First-principles data

rhombohedral LuScPCl (No. 160) by LAK => DOS within ~0.2 eV of E_F 0.354 states/eV per atom, average electron speed at the Fermi level 4.643 10⁵ m/s
ScYTi2O6 (R32), at 4.5 GPa by PBEsol => DOS within ~0.2 eV of E_F 0.425 states/eV per atom, spin polarization P close to the Fermi level 62.41 %, largest on-site spin moment 0.504 μB